DFT results

Calculations on cubic InSb(100) covered by trigonal La₂O₃(0001) with r²SCAN+rVV10 yield a work of separation of 0.495 J/m², a shortest distance across of 2.20 Å and an interface dipole of -0.900 eV.